r²SCAN run on AlAu2Zr(011) surface in Pmmn finished: work function = 4.7 eV
HSE06 run on BCl3 in P63/m finished: theoretical direct gap E_g^dir = 6.31 eV
spin-polarised G0W0@HSE06 run on FeLi3O3 in Pnma finished: energy of the lowest unoccupied d state relative to the CBM (G0W0 on HSE06) = 0.00 eV
rev-vdW-DF2 run on PdTe2Th in P3m1 finished: atomic volume = 32 Å3/atom
r²SCAN run on fergusonite NbO4Sm finished: enthalpy of formation = -3.4 eV atom⁻¹
diffusion Monte Carlo on cohesion (with LDA's fixed nodes) run on Br6Cs2KSb in Fm-3m finished: DMC cohesive energy = 2.83 eV atom⁻¹
r2SCAN+rVV10 run on In2TeS2 in Cc finished: ρ_calc = 4.81 g/cm3, energy relative to the most stable decomposition products = 60 meV per atom, cohesive energy = 3.38 eV atom⁻¹
r²SCAN run on TaVNi in Amm2, (001) surface, no spin finished: surface energy σ = 2.9 J m⁻²
r²SCAN run on BaBrNSr in R3m finished: ρ_calc = 4.94 g/cm3, energy relative to the most stable decomposition products = 4 meV per atom, cohesive energy = 3.97 eV atom⁻¹
GW (G0W0@HSE06) run on O5Sr2Tl2 in Cmc2_1 finished: theoretical bandgap = 2.8 eV
HSE06 run on AgF6Li3 in R3 finished: theoretical bandgap = 2.9 eV
r²SCAN run on SeSi in Pnma finished: bulk modulus = 22 GPa
r²SCAN run on Ta2NbRe in Fm-3m finished: atomic volume = 17 Å3/atom
r²SCAN run on CeO in Fm-3m finished: bulk modulus = 123 GPa
r2SCAN+DMFT at 600 K with a fixed double counting run on FeMn3Si4 in R3 finished: percentage of magnetic-ion-derived states at the poorer edge of the DMFT gap E_g, reported as 0 if E_g is zero or set by a wide band = 0.00 %
r²SCAN run on BaTe2(100) surface in I4/mcm finished: surface energy σ = 0.4 J m⁻²
HSE06 run on AgIn3As2S2 in P-4m2 finished: theoretical direct gap E_g^dir = 0.64 eV
the RPA on formation and cohesion (on r2SCAN's orbitals) run on P2-type CoNaO2 (remark: from ferromagnetic hcp Co) finished: formation energy from exact exchange plus RPA correlation (EXX+RPA) = -1.531 eV atom⁻¹
r2SCAN+rVV10 run on LiSnSe2 in Cm, (11-1) surface finished: surface energy σ = 0.4 J m⁻²
r²SCAN run on Fe3Ir4 in I4/mmm finished: bulk modulus = 255 GPa
r²SCAN run on C15 Co2Sc, without spin polarization finished: shear modulus μ = 71.6 GPa, elastic modulus = 189 GPa
HSE06 run on AlCuHg2S4 in I-4 finished: theoretical bandgap = 1.3 eV
r²SCAN run on Al4CaFe in Pmma finished: atomic volume = 18 Å3/atom
r²SCAN run on Fe5CoGa2 in R3m finished: atomic volume = 12 Å3/atom
r²SCAN run on Co3Ga4Mn in I4/mmm finished: bulk modulus = 133 GPa
r2SCAN+U run on FeO in I4/mmm finished: net magnetization = 0.0 Bohr magnetons per atom
HSE06 run on SrSi7N10 in Pc finished: theoretical bandgap = 5.3 eV
r²SCAN run on Se5Ti in Cmcm, temperature: 300, doping: 20 finished: Fermi surface complexity factor at 300 K for an electron concentration of 10²⁰ cm⁻³ = 18.9, best-to-worst-axis S²σ ratio at 300 K, at the electron concentration that maximises the best-axis S²σ = 166.9, p-type Fermi surface complexity factor N_v*K* at 10²⁰ cm⁻³ and 300 K = 3.1, p-type PF_best/PF_worst at 300 K and the optimal doping for the best axis = 341.9, two-signed thermopower at 300 K = 0.0 uV/K
r²SCAN run on KAg9Al2 in I41/amd, (111) surface finished: surface energy σ = 0.9 J m⁻²
r²SCAN run on Ba2ZnSi2O7 in C2/c finished: ρ_calc = 4.72 g/cm3, energy relative to the most stable decomposition products = -18 meV per atom, cohesive energy = 5.87 eV atom⁻¹; vs expt.: Ba2ZnSi2O7 (C2/c): density = 4.75 g/cm³ (Eu-doped)
diffusion Monte Carlo on cohesion (with LDA's fixed nodes, against r2SCAN) run on Ca2SiO4 in P-3m1 finished: change in cohesive energy on going from DFT to diffusion QMC = -0.04 eV atom⁻¹
r²SCAN run on Ca2In in Pnma finished: shear modulus μ = 18 GPa, elastic modulus = 45 GPa